First-principles data

Crystal & System & Theory & Remark & Thermodynamic transition level ε(+2/+1) relative to the 4H-SiC valence band maximum [eV] \\
\hline
near-interfacial V_O in a stack of nitrided SiO2 on the polar basal planes of 4H-SiC & 2.3 Å inside amorphous SiO2 from interface 2 between nitrided SiO2 and the (000-1) C face of 4H-SiC, 2-fold Si-coordinated site & r²SCAN & one site in one model; a metastable level in HSE06; not converged with the cell's size; the same calculation in HSE06 missed its lab check & 0.97 \\